hybrid DFT (HSE06) predicts that an O dangling bond (backed by one Ge) with added H near the interface of GeO2 on Ge(110) (1.6 Å into the amorphous GeO2 from interface 1) (remark: one site in one model; a nearby site is lower; a lower state of another sort isn't counted; a lower structure may be missing; its rebonding leaves an atom further out short of a bond; not checked against measurements) has a binding energy (positive if bound) relative to interstitial H 5.6 Å into the amorphous GeO2 (Fermi level at the CBM of Ge) of 1.92 eV.